First-principles data

According to HSE06 + spin-orbit coupling, holes in cubic RuSe2 has a peak thermoelectric power factor per relaxation time at 300 K of 38 ×10¹⁰ W/(m K² s), a peak thermoelectric power factor per relaxation time at 600 K of 57 ×10¹⁰ W/(m K² s) and a peak thermoelectric power factor per relaxation time at 900 K of 63 ×10¹⁰ W/(m K² s).

According to r2SCAN+U, MnScInF6 (P312) has a square root of the c-axis mean-square displacement (MSD) of Mn at 298 K of 0.194 Å, a root mean square atomic displacement (Mn, ⊥ c, 298 K) of 0.125 Å, a square root of the c-axis mean-square displacement (MSD) of Sc at 298 K of 0.173 Å, a root mean square atomic displacement (Sc, ⊥ c, 298 K) of 0.123 Å, a square root of the c-axis mean-square displacement (MSD) of In at 298 K of 0.196 Å and a root mean square atomic displacement (In, ⊥ c, 298 K) of 0.201 Å.

At the r2SCAN with HSE06 band edges level, W at the Sb position in LaSb3O9 (Cmcm) (Wyckoff site 8f, x = 0, y = 0.38, z = 0.59, optimal growth conditions for forming this defect) (remark: further charges may be stable) shows an energy of formation for net charge +1 with the electron chemical potential at the VBM of -2.19 eV, an energy of formation for net charge 0 with the electron chemical potential at the VBM of 0.97 eV and an energy of formation for net charge -1 with the electron chemical potential at the VBM of 4.95 eV.

At the r2SCAN + spin-orbit coupling level, holes in MgS (R3m) shows a peak thermoelectric power factor per relaxation time at 300 K of 12 ×10¹⁰ W/(m K² s), a peak thermoelectric power factor per relaxation time at 600 K of 33 ×10¹⁰ W/(m K² s) and a peak thermoelectric power factor per relaxation time at 900 K of 51 ×10¹⁰ W/(m K² s).

According to r2SCAN with HSE06 band edges, a Ta self-interstitial in Y3TaO7 (C2221) (defect formation energy minimized over growth conditions) has an energy of formation for net charge +1 with the electron chemical potential at the VBM of 0.34 eV.

At the r2SCAN + spin-orbit coupling level, V2Te3 (R-3c) shows a MAE/V of 4.96 MJ/m³, a magnetic anisotropy energy (MAE) of 1.9 meV per magnetic atom, a magnetic anisotropy field H_K of 33 T, a dimensionless magnetic hardness (κ) of 6.63 and a theoretical limit of the magnetic energy product (BH)_max of 28 kJ/m³.

At the r2SCAN+rVV10 level, Ba2AuP3 (Fmmm) shows an electric field gradient (EFG) V_zz at gold nuclei of -40.3 ×10²¹ V/m², a η_Q(Au) of 0.80, a magnitude of the Au quadrupole coupling constant of 532 MHz and a highest Au NQR frequency of 293 MHz.

At the r2SCAN + spin-orbit coupling level, Ti3TaPd2 (P4/mmm) shows a MAE/V of 0.67 MJ/m³ and a magnetic anisotropy energy (MAE) of 0.41 meV per magnetic atom.

According to r2SCAN + spin-orbit coupling, Fe2Ni7Zn2 (P-1) has a MAE/V of 0.24 MJ/m³, a magnetic anisotropy energy (MAE) of 0.021 meV per magnetic atom, a magnetic anisotropy field H_K of 0.67 T, a dimensionless magnetic hardness (κ) of 0.61 and a theoretical limit of the magnetic energy product (BH)_max of 165 kJ/m³.

At the DFT-r2SCAN level, an ErSi/AlGaN2(10-10) Schottky junction shows an interfacial energy of 0.64 J m⁻².

According to r2SCAN+rVV10 with HSE06 band edges, Im-3m Cr(100) on Cm B4C(010) (remark: this method failed a lab check: a barrier's change between two metals on one substrate) has an electron Schottky barrier of 2.12 eV and a hole Schottky barrier of 1.66 eV.

According to DFT-r2SCAN, the Mössbauer hyperfine parameters of 197Au in Li2Mg3Au2Cd (P-4m2) has a gold quadrupole splitting Δ of 0.16 mm/s, an electric field gradient (EFG) V_zz at gold nuclei of 1.45 ×10²¹ V/m² and a η_Q(Au) of 0.64.

According to DFT-r2SCAN, the 189Os Mössbauer spectrum of BaOs2Si2 (Fddd) has an Os Mössbauer isomer shift with respect to the ¹⁸⁹Ir source of -0.23 mm/s, an Os quadrupole interaction eQV_zz of 19.82 mm/s, an electric field gradient (EFG) V_zz at osmium nuclei of 27.8 ×10²¹ V/m² and a η_Q(Os) of 0.40.

According to DFT-r2SCAN, Sc4RuIr2 (R-3m) has an electric field gradient (EFG) V_zz at iridium nuclei of -0.72 ×10²¹ V/m² and a η_Q(Ir) of 0.00.

At the DFT-r2SCAN level, CaHfPt (P4/nmm) shows a magnitude of the Hf quadrupole coupling constant of 1115 MHz, a highest Hf NQR frequency of 239 MHz, an electric field gradient (EFG) V_zz at platinum nuclei of -16.0 ×10²¹ V/m² and a η_Q(Pt) of 0.00.

At the DFT-r2SCAN level, La3CuAu2In3 (P-62m) shows a magnitude of the Au quadrupole coupling constant of 351 MHz and a highest Au NQR frequency of 175 MHz.

According to DFT-r2SCAN, BaSr4Ca2 (C2/m) has a smallest barium–barium separation d_min of 4.27 Å.

According to DFT-r2SCAN, Hf2RhIr (Cmcm) has an electric field gradient (EFG) V_zz at iridium nuclei of 15.1 ×10²¹ V/m², a η_Q(Ir) of 0.95, a magnitude of the Ir quadrupole coupling constant of 297 MHz and a highest Ir NQR frequency of 169 MHz.

According to r2SCAN+rVV10 with HSE06 band edges, Cmcm Fe3Al2Si4(010) on Pm-3m CsPbF3(100) (remark: this method failed a lab check: a barrier's change between two metals on one substrate) has an electron Schottky barrier of 1.96 eV.

At the DFT-r2SCAN level, Sr2Rh4IrSb3 (P-4m2) shows a magnitude of the Ir quadrupole coupling constant of 158 MHz and a highest Ir NQR frequency of 78.8 MHz.

According to r2SCAN with HSE06 band edges, Re at the Ta position in B-Ta2O5 (C2/c) has a (2+/+) thermodynamic transition level above the valence band edge of 2.58 eV, a (2+/+) thermodynamic transition level below the conduction band edge of 2.12 eV, a (+/0) thermodynamic transition level above the valence band edge of 2.93 eV, a (+/0) thermodynamic transition level below the conduction band edge of 1.76 eV, a (0/-) thermodynamic transition level above the valence band edge of 3.14 eV and a (0/-) thermodynamic transition level below the conduction band edge of 1.55 eV.

According to DFT-r2SCAN, Th5Os2Au2 (Cmce) has a magnitude of the Au quadrupole coupling constant of 151 MHz and a highest Au NQR frequency of 86.8 MHz.

At the DFT-r2SCAN level, MgSe2O7 (P-1) (at a temperature of 300 K) shows a κ_ph ∥ a of 2.9 W m⁻¹ K⁻¹, a κ_L along b of 2.5 W m⁻¹ K⁻¹ and a lattice thermal conductivity along the c axis of 1.7 W m⁻¹ K⁻¹.

At the r2SCAN+rVV10 shifted to the HSE06 gap level, C10H7BF2N2O2 (P-1) shows an Abbe value of 9.0.